r2SCAN predicts that orthorhombic NiTiP2 (Pnma) has a width of the photon-energy interval showing hyperbolic behaviour of 0.00 eV, a chroma in the L*a*b* color space of 4, a CIELAB lightness of 74.8, an a* (+ red, − green) of -1, a CIELAB b* of 4 and a lowest principal plasma energy of 2.79 eV.